Calculations on Mo with DFT-r2SCAN yield an elastic modulus C44 of 105.1 GPa, a Poisson's ratio from the Hill-averaged bulk and shear moduli of 0.300, a polycrystalline P-wave velocity of 6.579 km s⁻¹, a transverse elastic wave velocity in the polycrystal of 3.515 km s⁻¹ and a Debye temperature from elastic constants of 467.5 K. In the lab, it shows a C44 of 107 GPa (bcc (A2)), a Poisson's ratio of 0.3, a longitudinal speed of sound of 6.286 km/s (sample density 10.09 g/cm3), a transverse speed of sound of 3350 m/s, or 3.35 km/s (298 K) and a Debye temperature of 440 K (calorimetric, enriched isotope Mo-100, ac calorimetry).
Calculations on cinnabar HgTe with SevenNet-0 (machine-learned potential) yield an elastic modulus C44 of 9.12 GPa, a Poisson's ratio from the Hill-averaged bulk and shear moduli of 0.351, a polycrystalline P-wave velocity of 2.008 km s⁻¹, a transverse elastic wave velocity in the polycrystal of 0.962 km s⁻¹ and a Debye temperature from elastic constants of 100.2 K. As measured, HgTe (F-43m) has a Poisson's ratio of 0.35 (290 K, Hill average from single-crystal stiffnesses), a longitudinal speed of sound of 2.76 km/s (298 K) and a Debye temperature of 147.5 K.